r²SCAN predicts that an isolated sheet of Sn4VTaS2Se10 (remark: doubtful) has an electron work function of 5.80 eV.